## O vacancy near the SiO2/Si0.75Ge0.25(001) interface, Si0.75Ge0.25 coherently strained to Si, 0.1 Å into the amorphous SiO2 from interface 1, total charge 0, reaction: Si-Si + HF → Si-F + H-Si
r2SCAN+rVV10 results
remark: one path at one site in one model; not checked against measurements
EIS relative to neutral site + HF(g): -0.29 eV
ΔETS vs. neutral site + HF(g): 1.31 eV
energy of the final state with respect to the neutral site plus free HF: -1.56 eV

## regular Si–O bond near the interface between amorphous InGaZnO4 and amorphous SiO2 on top of it, 0.1 Å into the amorphous InGaZnO4 from interface 2, total charge 0, reaction: Si-O + HF → Si-F + H-O
DFT (r2SCAN) results
remark: one path at one site in one model; may include a change elsewhere in the stack; not checked against measurements
EIS relative to neutral site + HF(g): -0.09 eV
ΔETS vs. neutral site + HF(g): 1.36 eV
energy of the final state with respect to the neutral site plus free HF: 0.16 eV

## oxygen vacancy near the interface between a HfO2/SiO2 stack and Si0.75Ge0.25(001) strained to the silicon lattice, 0.3 Å into the Si0.75Ge0.25 from interface 1, the upper (001) face of Si0.75Ge0.25 against SiO2, total charge 0, reaction: Si-Si + HF → Si-F + H-Si
r2SCAN+rVV10 results
remark: one path at one site in one model; not checked against measurements
EIS relative to neutral site + HF(g): -0.07 eV
ΔETS vs. neutral site + HF(g): 1.09 eV
energy of the final state with respect to the neutral site plus free HF: -0.58 eV

## regular Si–O bond near the interface between amorphous SiO2 and amorphous HfO2 on top of it, 1.3 Å into the amorphous SiO2 from interface 1, total charge 0, reaction: Si-O + HF → Si-F + H-O
RPBE results
remark: one path at one site in one model; an end point may not be fully relaxed; the path dips below its start; not checked against measurements
EIS relative to neutral site + HF(g): 0.37 eV

## regular Si-N bond near the interface of nitrided SiO2 on Si(001), 1.5 Å into the amorphous SiO2 from interface 1, total charge 0, reaction: Si-N + HF → Si-F + H-N
HISS results
remark: one path at one site in one model; may include a change elsewhere in the stack; not checked against measurements
EIS relative to neutral site + HF(g): 0.39 eV
energy of the final state with respect to the neutral site plus free HF: -0.40 eV

## normal Ge–Ge bond close to the interface between a nitrided GeO2 film and a (001)-oriented Ge substrate, 1.1 Å into the Ge from interface 2, total charge 0, reaction: among the atoms of Ge-Ge + HF, a step that breaks Ge-Ge and F-H and forms Ge-H, Ge-H and Ge-F
RPBE results
remark: one path at one site in one model; not checked against measurements
EIS relative to neutral site + HF(g): 0.55 eV
energy of the final state with respect to the neutral site plus free HF: 1.24 eV

## regular Si-N bond near the interface of Si3N4 on the polar faces of GaN, 1.1 Å into the amorphous Si3N4 from interface 2, the N face, (000-1), of GaN against Si3N4, total charge 0, reaction: Si-N + HF → Si-F + H-N
HISS results
remark: one path at one site in one model; the bonds that change differ from those named; may include a change elsewhere in the stack; not checked against measurements
EIS relative to neutral site + HF(g): -0.38 eV
ΔETS vs. neutral site + HF(g): 2.46 eV
energy of the final state with respect to the neutral site plus free HF: -1.01 eV

## regular Si-O bond near the interface of SiO2 on the polar faces of GaN, 1.3 Å into the amorphous SiO2 from interface 1, the Ga face, (0001), of GaN against SiO2, total charge 0, reaction: Si-O + HF → Si-F + H-O
DFT (r2SCAN) results
remark: one path at one site in one model; not checked against measurements
EIS relative to neutral site + HF(g): -0.77 eV
ΔETS vs. neutral site + HF(g): 1.20 eV
energy of the final state with respect to the neutral site plus free HF: -1.08 eV

## O vacancy near the interface of HfO2/SiO2 on Si(001), 2.6 Å into the amorphous SiO2 from interface 1, the upper (001) face of Si against SiO2, total charge 0, reaction: among the atoms of Si-Si + HF, a step that breaks F-H and forms Hf-O, O-Hf, Si-H and Si-F
HISS results
remark: one path at one site in one model; the reactants have a lower arrangement; not checked against measurements
EIS relative to neutral site + HF(g): 0.44 eV

## regular Si-O bond near the interface of nitrided SiO2 on 4H-SiC(11-20), 0.7 Å into the amorphous SiO2 from interface 1, total charge 0, reaction: Si-O + HF → Si-F + H-O
r2SCAN+rVV10 results
remark: one path at one site in one model; an end point may not be fully relaxed; not checked against measurements
EIS relative to neutral site + HF(g): -0.26 eV
ΔETS vs. neutral site + HF(g): 0.85 eV
energy of the final state with respect to the neutral site plus free HF: 0.68 eV

## regular Si-N bond near the interface of Si2N2O on Si(001), 2.2 Å into the amorphous Si2N2O from interface 1, total charge 0, reaction: Si-N + HF → Si-F + H-N
DFT (r2SCAN) results
remark: one path at one site in one model; the bonds that change differ from those named; may include a change elsewhere in the stack; not checked against measurements
EIS relative to neutral site + HF(g): 0.78 eV
energy of the final state with respect to the neutral site plus free HF: -1.05 eV

## regular Al–O bond near the interface between amorphous In3GaZn2O8 and amorphous Al2O3 on top of it, 0.0 Å into the amorphous Al2O3 from interface 1, total charge 0, reaction: among the atoms of Al-O + HF, a step that breaks Zn-O, Zn-O, O-H, O-Al and Al-O and forms Ga-O, Zn-O, Zn-O, Zn-O, O-H and Al-O
HISS results
remark: one path at one site in one model; may include a change elsewhere in the stack; not checked against measurements
EIS relative to neutral site + HF(g): 0.12 eV
energy of the final state with respect to the neutral site plus free HF: -0.08 eV